Computed values

When interstitial O in a TiN(001)/m-ZrO2(010)/TiN(001) stack with an excess of 5.5 O per nm² (1.8 Å from the electrode's outer plane at interface 2, 9.2×10¹³ per cm²) is calculated with PBEsol (remark: one site in one model; the defect moves or rebonds away from this site; includes a wider rearrangement of the stack; not checked against measurements), the formation energy with the electron reservoir at the electrode Fermi level and O2 molecules as the atomic reservoir is -1.53 eV.

We ran HSE06 on O vacancy (V_O) in an MIM stack of amorphous HfO2 with Ru(0001) electrodes (7.3 Å from the electrode's outer plane at interface 2, in the amorphous HfO2, at a site bonded to 4 Hf, 10.5×10¹³ per cm²) (remark: one site in one model; includes another atom's leaving its site; includes a wider rearrangement of the stack; a lone defect's would differ; run without spin; not checked against measurements) and found that its formation energy with the electron reservoir at the electrode Fermi level and O2 molecules as the atomic reservoir is 4.37 eV, its oxygen scavenging energy of this site, with the O ending as an interstitial in the electrode interior (negative = favorable) is 5.44 eV and its energy change on moving this site's O atom to the closer interface (negative if energetically favorable) is 1.32 eV.

When an O vacancy in a stack of monoclinic HfO2(001) between Ti3AlC(001) electrodes (2.0 Å from the electrode's outer plane at interface 2, at a site bonded to 1 Al + 2 Hf, 7.5×10¹³ per cm²) is calculated with HSE06 (remark: one site in one model; includes a false magnetism of the electrode; far spins add noise; not checked against measurements), the formation energy with the electron reservoir at the electrode Fermi level and O2 molecules as the atomic reservoir is 5.59 eV, the oxygen scavenging energy of this site, with the O ending as an interstitial in the electrode interior (negative = favorable) is 1.60 eV, the energy to transfer this site's O onto an already vacant C site of the electrode (negative if energetically favourable) is 0.33 eV and the energy change on moving this site's O atom to the closer interface (negative if energetically favorable) is 0.28 eV.

When C on O's site in a stack of orthorhombic Hf0.5Zr0.5O2 between TiN(111) electrodes with 5.6 more O per nm² (1.4 Å from the electrode's outer plane at interface 1, at a site bonded to 2 Hf + 3 Ti, 6.3×10¹³ per cm²) is calculated with LAK (remark: one site in one model; not checked against measurements), the formation energy for an electron chemical potential equal to the electrode Fermi level, using graphite and gas-phase O2 molecules as references is 3.52 eV.

When N_O in the Ru(0001)/a-Al2O3/Ru(0001) stack (1.4 Å from the electrode's outer plane at interface 1, at a site bonded to 2 Al + 1 Ru, 10.5×10¹³ per cm²) is calculated with r²SCAN (remark: one site in one model; the defect moves or rebonds away from this site; not checked against measurements), the defect formation energy at the electrode Fermi level, referenced to N2 and O2 molecules is 2.48 eV.

We ran PBEsol on Cl on O's site in a stack of orthorhombic Hf0.5Zr0.5O2 between W(001) electrodes with 6.0 more O per nm² (1.5 Å from the electrode's outer plane at interface 1, at a site bonded to 1 W + 2 Zr, 7.5×10¹³ per cm²) (remark: one site in one model; the defect moves or rebonds away from this site; not checked against measurements) and found that its defect formation energy at the electrode Fermi level, referenced to Cl2 and O2 molecules is 3.10 eV.

When an oxygen vacancy in a stack of a-Ta2O5 between two TiN(001) electrodes (2.1 Å from the electrode's outer plane at interface 1, at a site bonded to 2 Ta + 1 Ti, 8.6×10¹³ per cm²) is calculated with PBEsol (remark: one site in one model; not checked against measurements), the formation energy with the electron reservoir at the electrode Fermi level and O2 molecules as the atomic reservoir is 5.65 eV, the scavenging energy to move this site's O into the electrode (negative if favourable), on an inner site of the electrode's N, which is pushed towards the interface or into it is 6.07 eV, the energy to transfer this site's O onto an already vacant N site of the electrode (negative if energetically favourable) is 1.27 eV and the energy change on moving this site's O atom to the closer interface (negative if energetically favorable) is 2.62 eV.

We ran HSE06 on O_i in an m-HfO2(001) stack with TaN(001) electrodes on both sides (2.0 Å from the electrode's outer plane at interface 2, 7.5×10¹³ per cm²) (remark: one site in one model; not checked against measurements) and found that its formation energy with the electron reservoir at the electrode Fermi level and O2 molecules as the atomic reservoir is -5.67 eV.

When W-site Al in the W(110)/a-HfO2/W(110) junction enriched in O by 6.2 atoms/nm² (in the electrode's outer plane at interface 1, at a site bonded to 2 O + 6 W, 8.8×10¹³ per cm²) is calculated with LAK (remark: one site in one model; includes a wider rearrangement of the stack; not checked against measurements), the formation energy at the electrode's Fermi level (against fcc Al and bcc W) is -1.18 eV.

We ran r²SCAN on interstitial O in a stack of amorphous SiO2 between W(110) electrodes with 1.8 more O per nm² (3.6 Å inside the electrode from interface 1, 8.8×10¹³ per cm²) (remark: one site in one model; not checked against measurements) and found that its formation energy with the electron reservoir at the electrode Fermi level and O2 molecules as the atomic reservoir is 0.41 eV.

We ran HSE06 on N on O's site in a stack of amorphous Al2O3 between Mo(110) electrodes with 6.2 more O per nm² (1.0 Å from the electrode's outer plane at interface 1, at a site bonded to 1 Al + 3 Mo, 8.9×10¹³ per cm²) (remark: one site in one model; the defect moves or rebonds away from this site; includes a wider rearrangement of the stack; not checked against measurements) and found that its defect formation energy at the electrode Fermi level, referenced to N2 and O2 molecules is 2.05 eV.

We ran r²SCAN on substitutional C on the N site in the TiN(001)/m-HfO2(010)/TiN(001) MIM stack, O-rich by 3.7 per nm² (in the electrode's outer plane at interface 1, at a site bonded to 5 Ti, 9.4×10¹³ per cm²) (remark: one site in one model; not checked against measurements) and found that its formation energy for an electron chemical potential equal to the electrode Fermi level, using graphite and gas-phase N2 molecules as references is 2.21 eV.

When a Ru vacancy in a stack of amorphous SiO2 between Ru(0001) electrodes with 1.1 more O per nm² (4.2 Å inside the electrode from interface 1, at a site bonded to 12 Ru, 10.5×10¹³ per cm²) is calculated with PBEsol (remark: one site in one model; not checked against measurements), the formation energy at the electrode's Fermi level (against hcp Ru) is 3.04 eV.

We ran PBEsol on interstitial H in a TiN(001)/a-Al2O3/TiN(001) stack (1.1 Å from the electrode's outer plane at interface 1, 8.6×10¹³ per cm²) (remark: one site in one model; its own relaxation would lower it; not checked against measurements) and found that its formation energy with the electron reservoir at the electrode Fermi level and H2 molecules as the atomic reservoir is 0.70 eV.

When La on Hf's site in a stack of amorphous HfO2 and amorphous SiO2 between TiN(001) electrodes with 1.7 more O per nm² (2.9 Å from the electrode's outer plane at interface 1 (with the amorphous HfO2), at a site bonded to 1 N + 6 O, 8.6×10¹³ per cm²) is calculated with PBEsol (remark: one site in one model; includes a wider rearrangement of the stack; not checked against measurements), the E^f(EF = EF,electrode) with μ_La from dhcp La and μ_Hf from hcp Hf is 0.71 eV.

We ran PBEsol on C_i in the Mo(110)/a-SiO2/Mo(110) stack with 1.8 excess O per nm² (in the electrode's outer plane at interface 1, 8.9×10¹³ per cm²) (remark: one site in one model; includes a wider rearrangement of the stack; not checked against measurements) and found that its formation energy at the electrode's Fermi level (against graphite) is -0.49 eV.

When interstitial H in a stack of amorphous HfO2 between Pt(111) electrodes (3.0 Å inside the electrode from interface 1, 9.9×10¹³ per cm²) is calculated with HSE06 (remark: one site in one model; run without spin; not checked against measurements), the formation energy with the electron reservoir at the electrode Fermi level and H2 molecules as the atomic reservoir is 0.18 eV.

When substitutional Al on the Hf site in the TaC(001)/m-HfO2(001)/TaC(001) metal–insulator–metal stack (2.2 Å from the electrode's outer plane at interface 1, at a site bonded to 1 C + 5 O, 7.5×10¹³ per cm²) is calculated with PBEsol (remark: one site in one model; not checked against measurements), the E_form at the electrode's EF, chemical potentials from fcc Al and hcp Hf is 1.52 eV.

When an O vacancy in a stack of monoclinic HfO2(010) between Mo(110) electrodes (7.1 Å from the electrode's outer plane at interface 2, in the monoclinic HfO2, at a site bonded to 3 Hf, 9.4×10¹³ per cm²) is calculated with LAK (remark: one site in one model; not checked against measurements), the formation energy with the electron reservoir at the electrode Fermi level and O2 molecules as the atomic reservoir is 6.72 eV, the oxygen scavenging energy of this site, with the O ending as an interstitial in the electrode interior (negative = favorable) is 6.11 eV and the energy change on moving this site's O atom to the closer interface (negative if energetically favorable) is 1.79 eV.